AlBaInPd₂ (P4/nmm, No. 129) by r2SCAN meta-GGA -> Ba 5d projected DOS at the Fermi level (states/eV per Ba atom) 0.55, Pd 4d projected DOS at the Fermi level (states/eV per Pd atom) 0.21, In 5s projected DOS at the Fermi level (states/eV per In atom) 0.063, In 5p projected DOS at the Fermi level (states/eV per In atom) 0.83, Al 3p projected DOS at the Fermi level (states/eV per Al atom) 0.49
Sc4Ir2CuZn (R-3m) by r2SCAN meta-GGA -> Sc 3d projected DOS at the Fermi level (states/eV per Sc atom) 0.57, Ir 5d projected DOS at the Fermi level (states/eV per Ir atom) 0.35, Cu 3d projected DOS at the Fermi level (states/eV per Cu atom) 0.16, Zn 3d projected DOS at the Fermi level (states/eV per Zn atom) 0.013
Ag₄Al₂ScTi (P4/mmm, No. 123) by r2SCAN meta-GGA -> Sc 3d projected DOS at the Fermi level (states/eV per Sc atom) 0.52, Ti 3d projected DOS at the Fermi level (states/eV per Ti atom) 0.96, Ag 4d projected DOS at the Fermi level (states/eV per Ag atom) 0.043, Al 3p projected DOS at the Fermi level (states/eV per Al atom) 0.20
CHfZr (C2/m, No. 12) by r2SCAN meta-GGA -> Hf 5d projected DOS at the Fermi level (states/eV per Hf atom) 0.70, Zr 4d projected DOS at the Fermi level (states/eV per Zr atom) 0.75, C 2p projected DOS at the Fermi level (states/eV per C atom) 0.13
CHf₂Sn (R3̄m, No. 166) by r2SCAN meta-GGA -> Hf 5d projected DOS at the Fermi level (states/eV per Hf atom) 0.59, Sn 5s projected DOS at the Fermi level (states/eV per Sn atom) 0.057, Sn 5p projected DOS at the Fermi level (states/eV per Sn atom) 0.31, C 2p projected DOS at the Fermi level (states/eV per C atom) 0.085
Y10NiCd3 (P63/mmc) by r2SCAN meta-GGA -> Y 4d projected DOS at the Fermi level (states/eV per Y atom) 0.68, Ni 3d projected DOS at the Fermi level (states/eV per Ni atom) 0.070, Cd 4d projected DOS at the Fermi level (states/eV per Cd atom) 0.013
Ag₂La₄Ru (C2/m, No. 12) by r2SCAN meta-GGA -> La 5d projected DOS at the Fermi level (states/eV per La atom) 1.04, La 4f projected DOS at the Fermi level (states/eV per La atom) 0.090, Ru 4d projected DOS at the Fermi level (states/eV per Ru atom) 0.25, Ag 4d projected DOS at the Fermi level (states/eV per Ag atom) 0.038
Sn₄Zn (I4/mmm, No. 139) by r2SCAN meta-GGA -> Zn 3d projected DOS at the Fermi level (states/eV per Zn atom) 0.018, Sn 5s projected DOS at the Fermi level (states/eV per Sn atom) 0.083, Sn 5p projected DOS at the Fermi level (states/eV per Sn atom) 0.43
La₃N₆NbY₂ (C2/m, No. 12) by r2SCAN meta-GGA -> La 5d projected DOS at the Fermi level (states/eV per La atom) 0.40, La 4f projected DOS at the Fermi level (states/eV per La atom) 0.072, Y 4d projected DOS at the Fermi level (states/eV per Y atom) 0.22, Nb 4d projected DOS at the Fermi level (states/eV per Nb atom) 0.37, N 2p projected DOS at the Fermi level (states/eV per N atom) 0.079
Au₂La₂Sr (P4/mbm, No. 127) by r2SCAN meta-GGA -> Sr 4d projected DOS at the Fermi level (states/eV per Sr atom) 1.14, La 5d projected DOS at the Fermi level (states/eV per La atom) 1.72, La 4f projected DOS at the Fermi level (states/eV per La atom) 0.18, Au 5d projected DOS at the Fermi level (states/eV per Au atom) 0.069
NO₅Sc₆ (C2/m, No. 12) by r2SCAN meta-GGA -> Sc 3d projected DOS at the Fermi level (states/eV per Sc atom) 0.60, O 2p projected DOS at the Fermi level (states/eV per O atom) 0.055, N 2p projected DOS at the Fermi level (states/eV per N atom) 0.040
RhSr₄Zn₃ (Pmm2, No. 25) by r2SCAN meta-GGA -> Sr 4d projected DOS at the Fermi level (states/eV per Sr atom) 0.66, Rh 4d projected DOS at the Fermi level (states/eV per Rh atom) 0.32, Zn 3d projected DOS at the Fermi level (states/eV per Zn atom) 0.007
HfSnV (P4/nmm, No. 129) by r2SCAN meta-GGA -> Hf 5d projected DOS at the Fermi level (states/eV per Hf atom) 0.54, V 3d projected DOS at the Fermi level (states/eV per V atom) 0.71, Sn 5s projected DOS at the Fermi level (states/eV per Sn atom) 0.004, Sn 5p projected DOS at the Fermi level (states/eV per Sn atom) 0.10
Eu₃O₆Ta (R3̄, No. 148) by r2SCAN meta-GGA -> Eu 5d projected DOS at the Fermi level (states/eV per Eu atom) 0.039, Eu 4f projected DOS at the Fermi level (states/eV per Eu atom) 3.64, Ta 5d projected DOS at the Fermi level (states/eV per Ta atom) 0.035, O 2p projected DOS at the Fermi level (states/eV per O atom) 0.059
La3Pt2ZnIn3 (P-62m) by r2SCAN meta-GGA -> La 5d projected DOS at the Fermi level (states/eV per La atom) 0.48, La 4f projected DOS at the Fermi level (states/eV per La atom) 0.065, Pt 5d projected DOS at the Fermi level (states/eV per Pt atom) 0.13, Zn 3d projected DOS at the Fermi level (states/eV per Zn atom) 0.007, In 5s projected DOS at the Fermi level (states/eV per In atom) 0.028, In 5p projected DOS at the Fermi level (states/eV per In atom) 0.38
AsPtSb (P2₁/c, No. 14) by r2SCAN meta-GGA -> Pt 5d projected DOS at the Fermi level (states/eV per Pt atom) 0.077, Sb 5s projected DOS at the Fermi level (states/eV per Sb atom) 0.028, Sb 5p projected DOS at the Fermi level (states/eV per Sb atom) 0.13, As 4s projected DOS at the Fermi level (states/eV per As atom) 0.021, As 4p projected DOS at the Fermi level (states/eV per As atom) 0.13
Cu₄Dy₃Si₄ (Immm, No. 71) by r2SCAN meta-GGA -> Dy 5d projected DOS at the Fermi level (states/eV per Dy atom) 0.32, Cu 3d projected DOS at the Fermi level (states/eV per Cu atom) 0.084, Si 3p projected DOS at the Fermi level (states/eV per Si atom) 0.17
Ti3Ru4Ge (Pmmm) by r2SCAN meta-GGA -> Ti 3d projected DOS at the Fermi level (states/eV per Ti atom) 0.20, Ru 4d projected DOS at the Fermi level (states/eV per Ru atom) 0.068, Ge 4s projected DOS at the Fermi level (states/eV per Ge atom) 0.009, Ge 4p projected DOS at the Fermi level (states/eV per Ge atom) 0.045
Ba₅I₄Pd (C2/m, No. 12) by r²SCAN+rVV10 -> Ba 5d projected DOS at the Fermi level (states/eV per Ba atom) 0.58, Pd 4d projected DOS at the Fermi level (states/eV per Pd atom) 0.082, I 5p projected DOS at the Fermi level (states/eV per I atom) 0.028
Hf₂PSn (R3m, No. 160) by r2SCAN meta-GGA -> Hf 5d projected DOS at the Fermi level (states/eV per Hf atom) 0.51, Sn 5s projected DOS at the Fermi level (states/eV per Sn atom) 0.012, Sn 5p projected DOS at the Fermi level (states/eV per Sn atom) 0.28, P 3p projected DOS at the Fermi level (states/eV per P atom) 0.043
BCaCoN (P4/nmm, No. 129) by r2SCAN meta-GGA -> Ca 3d projected DOS at the Fermi level (states/eV per Ca atom) 0.068, Co 3d projected DOS at the Fermi level (states/eV per Co atom) 0.85, B 2p projected DOS at the Fermi level (states/eV per B atom) 0.17, N 2p projected DOS at the Fermi level (states/eV per N atom) 0.13
GePdTe (Pca2₁, No. 29) by r2SCAN meta-GGA -> Pd 4d projected DOS at the Fermi level (states/eV per Pd atom) 0.060, Ge 4s projected DOS at the Fermi level (states/eV per Ge atom) 0.021, Ge 4p projected DOS at the Fermi level (states/eV per Ge atom) 0.11, Te 5s projected DOS at the Fermi level (states/eV per Te atom) 0.007, Te 5p projected DOS at the Fermi level (states/eV per Te atom) 0.21
Mg₆Pd₅Zn (Immm, No. 71) by r2SCAN meta-GGA -> Pd 4d projected DOS at the Fermi level (states/eV per Pd atom) 0.16, Zn 3d projected DOS at the Fermi level (states/eV per Zn atom) 0.005
Al₁₀MgRh₂ (Cmcm, No. 63) by r2SCAN meta-GGA -> Rh 4d projected DOS at the Fermi level (states/eV per Rh atom) 0.18, Al 3p projected DOS at the Fermi level (states/eV per Al atom) 0.15
Ag₃GeSc₂Se₆ (C2/m, No. 12) by r2SCAN meta-GGA -> Ag 4d projected DOS at the Fermi level (states/eV per Ag atom) 0.082, Sc 3d projected DOS at the Fermi level (states/eV per Sc atom) 0.14, Ge 4s projected DOS at the Fermi level (states/eV per Ge atom) 0.42, Ge 4p projected DOS at the Fermi level (states/eV per Ge atom) 0.040, Se 4p projected DOS at the Fermi level (states/eV per Se atom) 0.23
Sc₃Zr₁₃ (Amm2, No. 38) by r2SCAN meta-GGA -> Sc 3d projected DOS at the Fermi level (states/eV per Sc atom) 0.55, Zr 4d projected DOS at the Fermi level (states/eV per Zr atom) 0.66
MgPd14Ga (P4/mmm) by r2SCAN meta-GGA -> Pd 4d projected DOS at the Fermi level (states/eV per Pd atom) 1.19, Ga 4s projected DOS at the Fermi level (states/eV per Ga atom) 0.086, Ga 4p projected DOS at the Fermi level (states/eV per Ga atom) 0.19
NiSTl (P2₁/c, No. 14) by r²SCAN+rVV10 -> Tl 6s projected DOS at the Fermi level (states/eV per Tl atom) 0.004, Tl 6p projected DOS at the Fermi level (states/eV per Tl atom) 0.013, Ni 3d projected DOS at the Fermi level (states/eV per Ni atom) 0.078, S 3p projected DOS at the Fermi level (states/eV per S atom) 0.047
Cu₂La₄N (I4/mmm, No. 139) by r2SCAN meta-GGA -> La 5d projected DOS at the Fermi level (states/eV per La atom) 1.19, La 4f projected DOS at the Fermi level (states/eV per La atom) 0.092, Cu 3d projected DOS at the Fermi level (states/eV per Cu atom) 0.097, N 2p projected DOS at the Fermi level (states/eV per N atom) 0.072
AuMn₂Zr₆ (Immm, No. 71) by r2SCAN meta-GGA -> Zr 4d projected DOS at the Fermi level (states/eV per Zr atom) 0.96, Mn 3d projected DOS at the Fermi level (states/eV per Mn atom) 0.41, Au 5d projected DOS at the Fermi level (states/eV per Au atom) 0.12
AsBiHfZr (P3̄m1, No. 164) by r2SCAN meta-GGA -> Hf 5d projected DOS at the Fermi level (states/eV per Hf atom) 0.49, Zr 4d projected DOS at the Fermi level (states/eV per Zr atom) 0.43, Bi 6s projected DOS at the Fermi level (states/eV per Bi atom) 0.005, Bi 6p projected DOS at the Fermi level (states/eV per Bi atom) 0.038, As 4s projected DOS at the Fermi level (states/eV per As atom) 0.001, As 4p projected DOS at the Fermi level (states/eV per As atom) 0.020
Ga₂MgRh₃ (P3̄m1, No. 164) by r2SCAN meta-GGA -> Rh 4d projected DOS at the Fermi level (states/eV per Rh atom) 0.31, Ga 4s projected DOS at the Fermi level (states/eV per Ga atom) 0.018, Ga 4p projected DOS at the Fermi level (states/eV per Ga atom) 0.089